First-principles data

DFT (r2SCAN) predicts that zirconium ruthenium aluminum silicide (Zr₃RuAl₃Si₂) (space group P6̄2m, No. 189) has a field gradient Vzz (Zr) of 5.12 ×10²¹ V/m², a field gradient's asymmetry (Zr) of 0.16, a quadrupole coupling size (Zr) of 21.8 MHz, a highest NQR line (Zr) of 6.51 MHz, a field gradient Vzz (Ru) of 1.88 ×10²¹ V/m² and a field gradient's asymmetry (Ru) of 0.00.

r2SCAN+rVV10 predicts that barium lanthanum telluride (BaLaTe₄) (space group C2/m, No. 12) has a field gradient Vzz (Ba) of -4.46 ×10²¹ V/m², a field gradient's asymmetry (Ba) of 0.52, a quadrupole coupling size (Ba) of 25.5 MHz, a highest NQR line (Ba) of 13.3 MHz, a field gradient Vzz (La) of -0.96 ×10²¹ V/m² and a field gradient's asymmetry (La) of 0.52.

DFT (r2SCAN) gives Hf₃Co₈Pd intermetallic (space group R3m, No. 160) a field gradient Vzz (Pd) of 0.29 ×10²¹ V/m², a field gradient's asymmetry (Pd) of 0.00, a quadrupole coupling size (Pd) of 4.61 MHz and a highest NQR line (Pd) of 1.38 MHz.

DFT (r2SCAN) predicts that SrAcPd₂ intermetallic (space group Amm2, No. 38) has a field gradient Vzz (Sr) of -1.02 ×10²¹ V/m², a field gradient's asymmetry (Sr) of 0.05, a quadrupole coupling size (Sr) of 7.53 MHz, a highest NQR line (Sr) of 1.25 MHz, a field gradient Vzz (Ac) of 4.56 ×10²¹ V/m² and a field gradient's asymmetry (Ac) of 0.43.

DFT (r2SCAN) gives Hf₃Pd₂Ga₄ intermetallic (space group C2/m, No. 12) a field gradient Vzz (Pd) of 4.14 ×10²¹ V/m², a field gradient's asymmetry (Pd) of 0.28, a quadrupole coupling size (Pd) of 66.1 MHz and a highest NQR line (Pd) of 19.6 MHz.

r2SCAN+U+rVV10 gives RbTlNiCl6 (space group P312) a field gradient Vzz (Ni) of 0.26 ×10²¹ V/m², a field gradient's asymmetry (Ni) of 0.00, a quadrupole coupling size (Ni) of 1.02 MHz, a highest NQR line (Ni) of 0.512 MHz, a field gradient Vzz (Cl) of -11.7 ×10²¹ V/m² and a field gradient's asymmetry (Cl) of 0.77.

DFT (r2SCAN) predicts that yttrium magnesium rhodium germanide (Y₂MgRh₅Ge₂) (space group P4/mbm, No. 127) has a field gradient Vzz (Y) of 4.84 ×10²¹ V/m², a field gradient's asymmetry (Y) of 0.95, a field gradient Vzz (Mg) of -0.05 ×10²¹ V/m², a field gradient's asymmetry (Mg) of 0.00, a quadrupole coupling size (Mg) of 0.231 MHz and a highest NQR line (Mg) of 0.069 MHz.

r2SCAN+U gives CsCeMo2O8 (space group P-3m1) a field gradient Vzz (Cs) of -5.00 ×10²¹ V/m², a field gradient's asymmetry (Cs) of 0.00, a quadrupole coupling size (Cs) of 0.415 MHz, a highest NQR line (Cs) of 0.089 MHz, a field gradient Vzz (Mo) of 0.57 ×10²¹ V/m² and a field gradient's asymmetry (Mo) of 0.00.

DFT (r2SCAN) gives TmPt₂Sn intermetallic (space group P6₃/mmc, No. 194) a field gradient Vzz (Sn) of 19.7 ×10²¹ V/m² and a field gradient's asymmetry (Sn) of 0.00.

r2SCAN+rVV10 gives yttrium bismuth telluride (YBiTe) (space group P4/nmm, No. 129) a field gradient Vzz (Te) of -6.32 ×10²¹ V/m² and a field gradient's asymmetry (Te) of 0.00.

r2SCAN+U gives lithium chromium oxide (LiCr₃O₈) (space group C2/m, No. 12) a field gradient Vzz (Li) of -0.047 ×10²¹ V/m², a field gradient's asymmetry (Li) of 0.70, a quadrupole coupling size (Li) of 0.046 MHz and a highest NQR line (Li) of 0.025 MHz.

DFT (r2SCAN) gives lanthanum yttrium magnesium oxide (LaY₂MgO) (space group P4/mmm, No. 123) a field gradient Vzz (La) of -5.84 ×10²¹ V/m², a field gradient's asymmetry (La) of 0.00, a quadrupole coupling size (La) of 29.1 MHz, a highest NQR line (La) of 6.24 MHz, a field gradient Vzz (Y) of -4.98 ×10²¹ V/m² and a field gradient's asymmetry (Y) of 0.61.